DFT results

Q: What does r2SCAN with semicore states give for an O atom (bonded to 1 In and 2 Ga at 1.84 to 2.18 Å) (the higher in coupling of 2 such) in amorphous InGaZnO4 of low density (5.53 g/cm³) (defect-free, quenched sample 4) (remark: such values missed their lab check; a learned potential made the glass)?
A: The C_Q (e²qQ/h) of ¹⁷O is 5.74 MHz.